Simulation summary

formula & space group & system & observed & method & EA [eV] \\
\hline
In2S3 & R-3c & (10-11) surface, 11.0 Å thick film & - & PBE+D3 & 5.31 \\
GaInAsSb & P3m1 & (11-20) surface, 8.6 Å thick film & - & AM05 & 3.61 \\
wurtzite ZnS & P63mc & (11-20) surface, 9.5 Å film & ZnS (cubic, F-43m): electron affinity = 3.9 eV (298 K) & DFT-PBEsol & 3.51 \\
Zn2SeTe & R3m & (11-20) surface, 6.2 Å thick film & - & HSE06@PBE & 3.49 \\